Computed values

r2SCAN+D3(BJ) predicts that a neutral In interstitial in In2Sb2SeTe5 (Cm) (30-atom cell) has a DOS within ~0.4 eV of EF of 0.290 states/eV per atom.
mBEEF gives ThZrTiO6 (Cm) a calculated smallest valence-to-conduction band gap at the same k-point of 3.897 eV.
PBEsol gives Rh substituting for Co (Rh_Co) in ZrIrCo4 (F-43m) (1 in every 16 substituted) an a-axis length of 6.726 Å, an average bond length at the dopant site (6 nearest neighbors) of 2.443 Å and a relative variation of the volume per atom of 1.546 %.
r2SCAN+SOC predicts that Na substituting for Mg (Na_Mg) in Mg2Pb5Se7 (P-1) (1 in every 4 substituted) (remark: doubtful: it includes the strain energy of another functional's geometry) has an energy of substitution of 0.63 eV.
TASK gives a (010) slab of Sr2HfPbO6 (P21/c) (d_slab = 8.8 Å) an ionisation energy of 6.11 eV.
PBEsol gives MgAg2TeSe4 (Imma) a θD from the mean sound velocity of 231.9 K.
r²SCAN gives Pd3Pt2NiGe3 (Pm) a DOS within ~0.4 eV of EF of 0.255 states/eV per atom.
optPBE-vdW predicts that a (001) slab of Au8InSn2 (C2/m) (d_slab = 19.3 Å) (remark: doubtful: the cells may differ in a second way, such as a distortion that only some of them made, so their differences needn't come from the stated change) has a work function of 4.66 eV.
AM05 predicts that Pb substituting for Ti in NiAs-type TiSe (P63/mmc) (1 in 18) has a DOS within ~0.4 eV of EF of 0.779 states/eV per atom.
r²SCAN predicts that a (101) slab of NaMgSb (P4/nmm) (d_slab = 11.8 Å) has an E_vac − E_CBM of 3.95 eV.
HSE06 gives a (110) slab of half-Heusler GdPdBi (d_slab = 11.8 Å) (remark: doubtful: it includes the strain energy of another functional's geometry) a surface energy σ of 1.09 J/m^2.
SevenNet-0 (machine-learned potential) gives Hf6CuZn5 (Immm) a cell volume per atom of 17.8 Å³/atom.